Computed values

Calculations on Sc$_2$InN$_3$ (#139) with LDA (remark: doubtful) yield a m$_e$* of 0.28 mₑ.
Calculations on vacancy-ordered double perovskite Rb2PdBr6 (Fm-3m) with GGA-PBEsol yield a polycrystalline shear modulus in the Voigt-Reuss-Hill approximation of 7.09 GPa, a Hill-averaged Young's modulus of 18.24 GPa, a C11 of 20.82 GPa, a C12 of 10.88 GPa and a C44 of 9.00 GPa.